Calculated properties

Within PBEsol, Pd3Se2 (space group R32, No. 155) (at 10 GPa) is found to have a lowest Γ-point phonon frequency excluding acoustic modes (imaginary reported as negative) of 133.5 cm-1.